DFT results

1. bare (111) face of Cu2O, surface O atom (bonded to 3 Cu, and to Si of the adsorbate; 0.1 Å above the adsorbate-free surface's top heavy atom) beside reacted SiCl4 (split into Cl3Si (on Cu and O) and Cl (on Cu)), adsorbate coverage of 0.81 per nm²: r2SCAN+rVV10 (remark: another termination may be more stable; the surface is metastable, as it has a lower form; includes a rearrangement of the slab; other products may be lower) O-Cu bond length (min) 1.95 Å, longest O–Cu bond 2.05 Å, d(O–Si_ads) 1.61 Å